Calculated properties

Al2CdP4Si in Pmn21 by DFT (r2SCAN) → elastic shear modulus 46 GPa, elastic modulus 118 GPa
Co3Mn2Si in Cmmm by DFT (r2SCAN) → elastic shear modulus 123 GPa, elastic modulus 310 GPa
Co4Hf3Sb3 in P3m1 by DFT (r2SCAN) → elastic shear modulus 82 GPa, elastic modulus 209 GPa
Ag2CuPt3 in P-3m1 by r2SCAN+rVV10 → elastic shear modulus 67 GPa, elastic modulus 182 GPa
carborundum (SiC) in P21 by DFT (r2SCAN) → elastic shear modulus 191 GPa, elastic modulus 445 GPa [experiment: SiC (phase not stated): shear modulus = 169 GPa (296 K, listed among synthetic fibers), Young's modulus = 410 GPa (ceramic, sintered)]
Al2BaGaLiN4 in P42/m by r2SCAN+rVV10 → elastic shear modulus 91 GPa, elastic modulus 224 GPa
Pd6Se in P4/mmm by DFT-PBEsol → elastic shear modulus 49 GPa, elastic modulus 134 GPa
YNi48Rh15 in P-6m2 by DFT (r2SCAN) → elastic shear modulus 63 GPa, elastic modulus 173 GPa